Calculated properties

[rMS-RPBEl] MoPd [Pmma, orthorhombic]: calculated band gap = 0.00 eV